Simulation summary

1. Al5P3As2 [Cm]: AM05 calculated widest gap near the Fermi level 1.201 eV, calculated gap between filled and empty levels 1.201 eV
2. In2GaAl2P5 [Cm], silicon atom occupying a phosphorus lattice site (SiP) (site 3 of 5), substitution level 1/15: PBEsol+D3 calculated widest gap near the Fermi level 1.083 eV, calculated gap between filled and empty levels 0.000 eV
3. Ge3Si3N8 [P-6], carbon atom occupying a nitrogen lattice site (CN) (next to 3 Si), doped with 6.25% carbon: PBE+D3 calculated widest gap near the Fermi level 1.286 eV, calculated gap between filled and empty levels 0.781 eV
4. Si2GeO6 [C2], neutral Si vacancy, 36-atom cell: DFT (PBE) calculated widest gap near the Fermi level 2.957 eV, calculated gap between filled and empty levels 0.407 eV